DFT results

## Pd2 Sr3 [P4/mbm]
DFT-r2SCAN results
ħω_p (intraband, unscreened): 1.76 eV
smallest eigenvalue of the unscreened plasma frequency tensor: 1.64 eV
lowest plasmon energy: 6.83 eV
plasmonic figure of merit −ε′/ε″ at 633 nm: 0.25
solar absorptivity of the opaque material: 46 %
daylight transmittance of a 10 nm film: 36 %

## Ba4 Ca1 O12 Ta3 [Im3̄m]
DFT-r2SCAN results
principal EFG component Vzz at the Ba site: 0.88 ×10²¹ V/m²
ηQ(Ba): 0.00
magnitude of the Ba quadrupole coupling constant: 5.03 MHz
highest NQR transition frequency for Ba: 2.51 MHz
principal EFG component Vzz at the Ca site: 0.00 ×10²¹ V/m²
principal EFG component Vzz at the Ta site: -57.4 ×10²¹ V/m²

## As4 Ga3 Zn1 [I4̄2m]
DFT-r2SCAN results
density of states at the Fermi level: 0.30 per eV per atom

## Nb12 Ru1 Sn3 [Pmmm]
DFT-r2SCAN results
average Bader charge of Nb: 0.39 e
average Bader charge of Ru: -1.62 e
average Bader charge of Sn: -1.00 e

## Cu1 Ga1 Ge1 S4 [I4̄]
r2SCAN shifted to the HSE06 gap results
real part of the refractive index at 589 nm with the electric field perpendicular to c: 2.79
c-axis refractive index at 589 nm: 2.70

## Cu1 F8 Sr2 [C2/m]
DFT-r2SCAN results
Fermi-level DOS projected onto Sr 4d orbitals (per eV per Sr atom): 0.002
Fermi-level DOS projected onto Cu 3d orbitals (per eV per Cu atom): 0.40
Fermi-level DOS projected onto F 2p orbitals (per eV per F atom): 0.088

## As3 Ca2 Ni4 Pd1 [P4̄m2]
DFT-r2SCAN results
ħω_p (intraband, unscreened): 3.93 eV
smallest eigenvalue of the unscreened plasma frequency tensor: 2.90 eV
lowest plasmon energy: 15.38 eV
plasmonic figure of merit −ε′/ε″ at 633 nm: 0.23
solar absorptivity of the opaque material: 43 %
daylight transmittance of a 10 nm film: 35 %

## Al1 Cd1 I1 O6 [P3̄1c]
DFT-r2SCAN results
electron occupation of the 2p subshell per oxygen atom: 5.1
occupied O 2p band center relative to the valence band maximum: -2.30 eV

## Al3 Pd2 Sr4 [C2/m]
DFT-r2SCAN results
elastic modulus c11: 45.1 GPa
elastic modulus c12: 29.9 GPa
elastic modulus c13: 21.2 GPa
elastic modulus c22: 66.9 GPa
elastic modulus c23: 24.7 GPa
elastic modulus c33: 52.2 GPa

## C1 F1 Y2 [P2/m]
DFT-r2SCAN results
Fermi-level DOS projected onto Y 4d orbitals (per eV per Y atom): 0.17
Fermi-level DOS projected onto C 2p orbitals (per eV per C atom): 0.044
Fermi-level DOS projected onto F 2p orbitals (per eV per F atom): 0.012

## K3Pd2H4 [Cmcm]
DFT-r2SCAN results
lightness (L*): 60
a*: 12
b* coordinate in CIELAB colour space: 24
metric chroma C*ab: 27

## O1 Sc3 Zr1 [P4/mmm]
DFT-r2SCAN results
principal EFG component Vzz at the Zr site: -0.44 ×10²¹ V/m²
ηQ(Zr): 0.00
magnitude of the Zr quadrupole coupling constant: 1.88 MHz
highest NQR transition frequency for Zr: 0.565 MHz
principal EFG component Vzz at the O site: -1.40 ×10²¹ V/m²
ηQ(O): 0.00